crystal	space group	case	method	share of O p at the top of a free layer's filled states [%]	share of I s at the bottom of a free layer's empty states [%]	share of I p at the bottom of a free layer's empty states [%]	share of In s at the bottom of a free layer's empty states [%]	share of In p at the bottom of a free layer's empty states [%]	share of O s at the bottom of a free layer's empty states [%]
InOI	Pmmn	orbitals: I In O	r²SCAN+rVV10	0.0	2	29	52	2	13